Simulation summary

[a mean-field microkinetic model on optB88-vdW//rev-vdW-DF2 (worse than guessing on published processes)] Ir thermal ALD on Ir(100) with Ir(acac)(CO)2 as the precursor and O3 as the co-reactant, doses: 10 Pa for 2 s then 100 Pa for 10 s, with 5 s purges, acac: acetylacetonate (remark: this model missed its lab check; the model has no sink for the precursor's carbon, so any that stays limits growth; self-limited growth; the outcome rests on a by-product's vapour pressure, which is very unsure): net Ir deposition per ALD cycle at 400 °C = 1.1 atoms/nm²